First-principles data

When a free-standing (100) film of 6 cation layers cut from polar orthorhombic (Pca21) HfO2 (polar axis c, 1×2 cell, bare, doped with 2 La for Hf and 1 O vacancy per 51 Å² cell, dopants in the second cation layer) is calculated with one-shot HSE06 on r2SCAN+rVV10 orbitals and geometries (remark: the same calculation in r2SCAN+rVV10 missed its lab check; includes a move of the O vacancy to the surface; the doped film is only metastable with the dopants in the middle), the E_seg vs. slab center (negative favors segregation) is -0.403 eV per La.
When the gas-phase reaction ZrCl3(NHtBu) → ZrCl3(NH2) + Me2C=CH2 is calculated with transition-state theory on ωB97M(2)//PBE0-D3(BJ) (remark: not checked against measurements), the log10 of the high-pressure-limit rate constant in s⁻¹ at 200 °C is -14.7, the log10 of the high-pressure-limit rate constant in s⁻¹ at 300 °C is -9.6 and the log10 of the high-pressure-limit rate constant in s⁻¹ at 400 °C is -6.0.
When a regular C-C bond with added 2 H near the interface of SiO2 on the polar faces of 4H-SiC (model 4) (1.1 Å deep in 4H-SiC, interface 1, Si-face (0001) 4H-SiC/SiO2) is calculated with DFT-HSE06 (remark: one site in one model; this method missed its lab check), the isotropic C-13 hyperfine parameter of the atom with the largest spin population, charge +1 is 104.7 MHz.
We ran r2SCAN+rVV10 on a free-standing (110) film of 8 cation layers cut from monoclinic (P21/c) ZrO2 (with 5 H2O taken up on each face per 39 Å² cell) (remark: not checked against measurements; some molecules are loosely bound and turn easily; sensitive to the arrangement of H; the k-mesh can miss a band edge) and found that its E_vac − E_CBM(bulk) averaged over both faces is 2.62 eV.
We ran r2SCAN + Landauer transport on the asymmetric 30.0° tilt grain boundary about [0001], (1 -2 1 0)/(1 -1 0 0) in hcp Ru (remark: this method missed its lab check) and found that its RA product is 0.883 fΩ m², its mean electron reflectivity seen from the (1 -2 1 0) grain is 56.4 %, its mean electron reflectivity seen from the (1 -1 0 0) grain is 55.3 % and its Landauer G/A is 0.6326 ×10¹⁵ S/m².
When one tin atom on an unsupported, defect-free hexagonal bilayer of SiO2 is calculated with rev-vdW-DF2 on r2SCAN+rVV10 geometries (remark: not checked against measurements), the energy barrier for passing through the monolayer from the landing site is 1.73 eV.
We ran r2SCAN+rVV10//rev-vdW-DF2 on NiCp adsorbed on Al/Ni-terminated NiAl(110) precovered with 12.8 Al per nm² (periodic surface cell of 0.94 square nanometres) (remark: the same calculation in rev-vdW-DF2 missed its lab check on clean surfaces) and found that its formation energy E_f with respect to solid nickel and gaseous CH4 and H2 is 4.79 eV and its adsorption energy difference from the bare surface (positive if weaker) is -0.83 eV.
We ran r2SCAN molecular dynamics on one impact of a neutral 14.3 eV Xe atom on clean Pt(111) (incidence angle 45° from the surface normal, impact parameters 0.97 and 1.34 Å to two top-layer Pt atoms, slab at 0 K, depth measured from the topmost host atom, positive inward) (remark: one trajectory, not a mean) and found that its projectile depth after 1.3 fs is -4.26 Å, its projectile depth after 16.5 fs is -3.77 Å, its projectile depth after 30.6 fs is -3.30 Å, its projectile depth after 44.7 fs is -2.84 Å, its projectile depth after 59 fs is -2.39 Å and its projectile depth after 73.8 fs is -1.96 Å.